According to DFT (r2SCAN), Ti3AsSe3 (11-20) (P63/m, No. 176) (9.8 Å slab) has an average nearest-neighbor distance of 2.485 Å, a separation of the film's two opposite outermost atomic planes of 8.934 Å and a shortest interatomic distance d_min of 2.405 Å.